Compound  Case  Functional  Isotropic HFCC for ¹³C [MHz]  Dipolar ¹³C hyperfine coupling constant T (A∥ = a_iso + 2T) [MHz]  Site spin magnetisation (Voronoi-cell integration) [electrons]
4H-SiC  Ni_{Si} defect, 4H polytype, charge -1, spin 3/2, on the hexagonal site of Si, about C3v symmetry, nucleus: C with 4 Si at 1.87 to 1.90 Å, 4.76 Å from the atom with the most spin, mean of 6 alike  PBEsol on HSE06 geometries  3.55  1.05  0.026